SiC (space group P63mc, #186) / r²SCAN (remark: signs depend on the cell's orientation) / electro-optic coefficient r51 0.29 pm/V / electro-optic coefficient r13 0.29 pm/V / electro-optic coefficient r33 -0.23 pm/V
AlPO4 (space group P21) / r²SCAN (remark: signs depend on the cell's orientation) / electro-optic coefficient r43 0.10 pm/V / electro-optic coefficient r61 0.07 pm/V